{"formula": "BaLaRhO4", "sg": "I4mm", "xc": "r2SCAN", "E_f [eV per atom]": -2.5}
{"formula": "YInB2O6", "sg": "No. 148", "xc": "r2SCAN", "EFG V_zz (Y) [×10²¹ V/m²]": -6.00, "EFG asymmetry parameter η at the Y site": 0.00, "EFG V_zz (In) [×10²¹ V/m²]": -2.43, "EFG asymmetry parameter η at the In site": 0.00, "modulus of the indium nuclear quadrupole coupling e²Qq/h [MHz]": 45.3, "frequency of the uppermost In NQR line [MHz]": 7.54}
{"formula": "Np2BaRb2O7", "sg": "No. 139", "xc": "HSE06", "computed min. direct gap [eV]": 3.00}
{"formula": "RhYH3", "sg": "No. 63", "xc": "r2SCAN", "mean Bader atomic volume of yttrium [Å^3]": 13.6, "mean Bader atomic volume of rhodium [Å^3]": 19.2, "mean Bader atomic volume of hydrogen [Å^3]": 5.8}
{"formula": "Zn12AuMg16", "sg": "No. 8", "xc": "r2SCAN", "mean Bader atomic volume of magnesium [Å^3]": 7.6, "mean Bader atomic volume of gold [Å^3]": 38.1, "mean Bader atomic volume of zinc [Å^3]": 30.1}
{"formula": "MgRbAsCl6", "sg": "No. 149", "xc": "r2SCAN+rVV10", "modulus of the magnesium nuclear quadrupole coupling e²Qq/h [MHz]": 0.196, "frequency of the uppermost Mg NQR line [MHz]": 0.059, "EFG V_zz (As) [×10²¹ V/m²]": -0.24, "EFG asymmetry parameter η at the As site": 0.00, "modulus of the arsenic nuclear quadrupole coupling e²Qq/h [MHz]": 1.82, "frequency of the uppermost As NQR line [MHz]": 0.912}
{"formula": "AlCoO3", "sg": "No. 148", "xc": "r2SCAN+U", "slope of E_g versus pressure [meV/GPa]": 8.5, "computed dE_g/d ln V [eV]": -2.22, "computed rate of change of the minimum vertical gap with the natural logarithm of volume [eV]": -2.16, "bulk modulus of elasticity [GPa]": 263}
{"formula": "Th4GeTe4", "sg": "No. 12", "xc": "r2SCAN+rVV10", "bare intraband plasma frequency ħω_p [eV]": 2.29, "minimum unscreened plasma energy over polarizations [eV]": 1.16, "lowest plasmon frequency [eV]": 15.52, "solar-weighted absorptance of an optically thick sample [%]": 60, "light transmittance τ_v of a 10 nm layer [%]": 58, "hyperbolic window width [eV]": 0.22}
{"formula": "Ir2RhZr", "sg": "No. 123", "xc": "r2SCAN", "free-carrier plasma frequency [eV]": 6.16, "Fermi velocity v_F (rms) [×10⁵ m/s]": 5.84, "ρλ [×10⁻¹⁶ Ω m²]": 8.08, "minimum plasma frequency [eV]": 5.74, "Drude plasma energy (maximum over directions) [eV]": 6.36, "ρλ product along the best axis [×10⁻¹⁶ Ω m²]": 7.61}
{"formula": "ScAgBaSe3", "sg": "No. 11", "xc": "r2SCAN+rVV10 shifted to the HSE06 gap", "static refractive index n(0)": 2.66, "high-frequency relative permittivity": 7.09, "refractive index at a wavelength of 589 nm": 2.96, "Δn(λ → ∞)": 0.077, "Δn(589 nm)": 0.177, "lowest photon energy with direct absorption coefficient α_dir ≥ 1 μm⁻¹ [eV]": 2.06}
{"formula": "ScNbB4", "sg": "Immm", "xc": "r2SCAN", "C44 [GPa]": 258, "C55 [GPa]": 259, "C66 [GPa]": 276}
{"formula": "BiCaBaBr", "sg": "No. 166", "xc": "r2SCAN+rVV10", "V/N [Å³/atom]": 39}
{"formula": "YSc2GeC", "sg": "P4/mmm", "xc": "r2SCAN", "V/N [Å³/atom]": 19}
{"formula": "GaAuBa2", "sg": "No. 160", "xc": "r2SCAN+rVV10", "Re ε_r at 633 nm wavelength": -7.8, "imaginary part of the dielectric function at 633 nm": 10}
{"formula": "CrBeLa3S7", "sg": "No. 173", "xc": "r2SCAN shifted to the HSE06 gap", "computed absorption onset relative to the band gap [eV]": 0.08, "lowest photon energy with direct absorption coefficient α_dir ≥ 10 μm⁻¹ [eV]": 3.08, "optical absorption coefficient for vertical transitions at a wavelength of 589 nm [per μm]": 0.00, "theoretical maximum power conversion efficiency of a 0.5 μm thick solar cell from direct absorption [%]": 17.1}
{"formula": "GaRh4Mg3", "sg": "No. 123", "xc": "r2SCAN", "Im ε_inter at ħω = 3 eV": 10, "Im ε_inter at ħω = 5 eV": 4.9}
{"formula": "ZrPdZn11", "sg": "C2/m", "xc": "r2SCAN", "EFG V_zz (Zr) [×10²¹ V/m²]": -2.04, "EFG asymmetry parameter η at the Zr site": 0.01, "modulus of the zirconium nuclear quadrupole coupling e²Qq/h [MHz]": 8.67, "frequency of the uppermost Zr NQR line [MHz]": 2.60, "EFG V_zz (Pd) [×10²¹ V/m²]": -1.93, "EFG asymmetry parameter η at the Pd site": 0.26}
{"formula": "Al3Pd4Mg", "sg": "No. 123", "xc": "r2SCAN", "remark": "metallic, and in good metals electrons carry most of the heat", "K/μ": 2.79, "longitudinal wave speed c_L [km s⁻¹]": 5.41, "transverse speed of sound [km s⁻¹]": 2.67, "average speed of sound [km s⁻¹]": 3.00, "Θ_D [K]": 365, "minimum lattice thermal conductivity κ_min [W/m·K]": 1.0}
{"formula": "TaSr2TlO6", "sg": "No. 14", "xc": "r2SCAN", "electron effective mass at 10° from c* [m_e]": 0.43, "electron effective mass along [010] [m_e]": 0.47, "electron effective mass at 10° from the a axis [m_e]": 0.52}
{"formula": "Bi4Pd2Ir", "sg": "No. 12", "xc": "r2SCAN", "Im ε_inter at ħω = 3 eV": 14, "Im ε_inter at ħω = 5 eV": 5.9}
{"formula": "RuMg2LaBa", "sg": "No. 123", "xc": "r2SCAN", "average interband ε₂ between 800 and 2500 nm": 19}
{"formula": "AlIn2Pd5", "sg": "No. 55", "xc": "r2SCAN", "EFG V_zz (In) [×10²¹ V/m²]": 3.20, "EFG asymmetry parameter η at the In site": 0.58, "modulus of the indium nuclear quadrupole coupling e²Qq/h [MHz]": 59.8, "frequency of the uppermost In NQR line [MHz]": 9.68, "EFG V_zz (Al) [×10²¹ V/m²]": 2.05, "EFG asymmetry parameter η at the Al site": 0.37}
{"formula": "BiPtCa4", "sg": "No. 15", "xc": "r2SCAN", "E_f [eV per atom]": -0.8}
{"formula": "AsP", "sg": "No. 10", "xc": "r2SCAN+rVV10", "C_abs/V of a small sphere in water (400–700 nm) [μm²/μm³]": 6.6, "C_abs/V of a small sphere in water (700–1350 nm) [μm²/μm³]": 1.6}